First-principles data

Compound  Case  Theory  Hirshfeld spin population on the acetylacetonato ligand
gaseous SiCl3(acac)⁻  doublet, anion of: (acetylacetonato)trichlorosilane  ωB97X-D3(BJ)  0.97